Computed values

[r2SCAN] SrPd6Sn (P4/mmm): net moment = 0.0 μB/atom
[r2SCAN+rVV10] tetragonal bismuth oxyiodide: net moment = 0.0 μB/atom
[r2SCAN] tetragonal Al4Fe8U (I4/mmm, No. 139): net moment = 1.2 μB/atom
[r2SCAN] rhombohedral O4ThZr (R-3m, No. 166): net moment = 0.0 μB/atom
[r2SCAN] LuBi(PO4)2 (I-4m2): net moment = 0.0 μB/atom
[r2SCAN+rVV10] ScP (F-43m): net moment = 0.0 μB/atom
[r2SCAN] orthorhombic Au2HgTh (Pmmn, No. 59): net moment = 0.0 μB/atom
[r2SCAN+D4] Mo2O5Cl2 (P-1): net moment = 0.0 μB/atom
[r2SCAN+rVV10] SrCdSnS4 (I-4): net moment = 0.0 μB/atom
[r2SCAN] orthorhombic PPdZr (Pnma, No. 62): net moment = 0.0 μB/atom
[r2SCAN+rVV10] triclinic F6SnSr2 (P-1, No. 2): net moment = 0.0 μB/atom
[r2SCAN] TiV2Ru5Ge2 (I4/mmm): net moment = 0.0 μB/atom
[r2SCAN+rVV10] tetragonal Br2Cl2OTl2 (I4/mmm, No. 139): net moment = 0.0 μB/atom
[r2SCAN+rVV10] rhombohedral NPThZn (R-3m, No. 166): net moment = 0.0 μB/atom
[r2SCAN] NaLaVO4 (P4/nmm): net moment = 0.0 μB/atom
[PBEsol] tetragonal CsNdO6Ti2 (P4/mmm, No. 123) (remark: 4f moments left out): net moment = 0.0 μB/atom